Computed values

## pristine AlN(10-10), surface Al atom (bonded to 3 N, and to Cl of the adsorbate; 0.1 Å below the adsorbate-free surface's top heavy atom; one of 3 alike) beside reacted Si2Cl6 (split into Cl4Si2 (on Al and N) and 2 × Cl (on Al)), coverage 1.08 per nm²
HSE06 ΔSCF on r2SCAN+rVV10 geometries results
remark: its lab check passed, but had no case like this; its calibration, in a metal, may not carry over; other products may be lower
core-level Al 2p3/2 binding energy (from the vacuum level of the adsorbate-free surface, calibrated to one measured line): 78.01 eV